DFT results

We ran SevenNet-l3i5 (machine-learned potential) on Sc substituting for Zr in MgZr2As2 (P4/mbm) (1 in 12) and found that its substitution energy is -0.29 eV.
When orthorhombic CrB is calculated with optB86b-vdW, the electronic DOS in a window of about ±0.2 eV centered on the Fermi energy is 0.669 states/eV per atom and the average Fermi velocity is 3.372 10⁵ m/s.
When the (11-20) surface of NaPdO6I (P312) (5.1 Å film) is calculated with PBEsol, the surface energy γ is 1.30 J/m².
When the (11-20) surface of LaAu2ZnGa2 (P-3m1) (8.7 Å film) is calculated with r2SCAN, the workfunction is 3.97 eV.
We ran OFR2 on Pd_Sn in A15 V3Sn (1 out of 8) and found that its electronic DOS in a window of about ±0.4 eV centered on the Fermi energy is 1.268 states/eV per atom.
We ran r2SCAN on TaNbWMo(110) surface (F-43m) (9.1 Å slab) and found that its surface energy γ is 2.86 J/m².
We ran HSE06 on the (010) surface of Rb2CuTaSe4 (Fddd) (17.3 Å film) and found that its surface energy γ is 0.21 J/m².
We ran r2SCAN on Sc2NiZn3 (R-3m) and found that its electronic DOS in a window of about ±0.4 eV centered on the Fermi energy is 0.702 states/eV per atom.
We ran revTPSS on Cs2LiSb (Cmcm) and found that its median of the energy distribution of optical transitions is 2.817 eV.
We ran LDA on a neutral H interstitial in IrPt3 (Pm-3m) (32-atom cell) and found that its electronic DOS in a window of about ±0.4 eV centered on the Fermi energy is 1.382 states/eV per atom.
When the (11-20) surface of InAl3P2Sb2 (R3m) (6.3 Å film) is calculated with vdW-DF2, the computed bandgap is 0.47 eV.
When Ti2TaNi2Al5 (P4/mbm) is calculated with PBEsol, the mean atomic volume is 14.5 Å³ per atom.
We ran r²SCAN+rVV10 on Tl2MnSnCl6(11-20) surface (R-3) (11.1 Å slab) (remark: not the ground state; doubtful: it includes the strain energy of another functional's geometry) and found that its surface energy γ is 0.21 J/m².
When PdAuIn(11-20) surface (R-3m) (6.6 Å slab) is calculated with rev-vdW-DF2, the electronic DOS in a window of about ±0.2 eV centered on the Fermi energy is 0.352 states/eV per atom.
When ScAgSe2 (P212121) is calculated with optPBE-vdW, the mean atomic volume is 22.9 Å³ per atom.
When Ag_Al in B2 NiAl (Pm-3m) (1 out of 16) is calculated with PBEsol, the substitution energy is 1.69 eV.